Computed values

With LDA, we obtain for monoclinic ordered Sn0.25Ge0.75 [#5] a density of states within about 0.4 eV of the Fermi energy of 0.057 states/eV per atom.
With PBEsol, we obtain for tetragonal MgVRu2 intermetallic [#123] a density of states within about 0.4 eV of the Fermi energy of 0.725 states/eV per atom.
Calculations on tungsten on the tantalum site (W_Ta) in monoclinic TaRh intermetallic [#11] (sublattice concentration 1/16) with PBEsol yield a density of states within about 0.4 eV of the Fermi energy of 0.755 states/eV per atom.
With PBEsol, we obtain for silicon on the gallium site (Si_Ga) in rhombohedral MnRuFeGa intermetallic [#160] (sublattice concentration 1/8) a density of states within about 0.4 eV of the Fermi energy of 0.621 states/eV per atom, a net magnetic moment of the simulation cell (spin only) of 0.031 μ_B and a max. atomic spin moment ms of 2.564 μ_B.
With r2SCAN+SOC, we obtain for orthorhombic Ta7Mo intermetallic [#65] a density of states within about 0.4 eV of the Fermi energy of 1.168 states/eV per atom.
Calculations on tetragonal TiNb3MoNi intermetallic [#139] with PBEsol yield a density of states within about 0.4 eV of the Fermi energy of 0.975 states/eV per atom and a highest zone-center phonon frequency of the computed cell of 258.4 cm⁻¹.
With PBEsol, we obtain for manganese on the copper site (Mn_Cu) (3-fold site) in monoclinic calcium lanthanum copper silicide Ca2LaCu4Si4 [#12] (sublattice concentration 1/12) a density of states within about 0.4 eV of the Fermi energy of 0.495 states/eV per atom, a spin polarization P close to the Fermi level of -4.82 %, a net magnetic moment of the simulation cell (spin only) of 2.743 μ_B and a max. atomic spin moment ms of 2.811 μ_B.
Calculations on iron on the silicon site (Fe_Si) in orthorhombic cobalt silicide Co2Si [#62] (sublattice concentration 1/8) with PBEsol yield a density of states within about 0.4 eV of the Fermi energy of 0.985 states/eV per atom, a spin polarization P close to the Fermi level of -4.94 %, a net magnetic moment of the simulation cell (spin only) of 9.271 μ_B and a max. atomic spin moment ms of 2.398 μ_B.
With HISS, we obtain for Ca substituting for Ta in Ta2AlC MAX phase [P63/mmc] (1 in 16) a density of states within about 0.4 eV of the Fermi energy of 0.226 states/eV per atom.
With HSE06, we obtain for O substituting for C in HfTaCN [P3m1] (1 in 9) a density of states within about 0.4 eV of the Fermi energy of 0.208 states/eV per atom.
With LDA, we obtain for neutral cobalt on the sulfur site (Co_S) in rhombohedral CoTeS2 [#166] (28-atom supercell) a density of states within about 0.4 eV of the Fermi energy of 0.554 states/eV per atom.
With HSE06, we obtain for orthorhombic Mg6Ir intermetallic [#63] a density of states within about 0.4 eV of the Fermi energy of 0.378 states/eV per atom.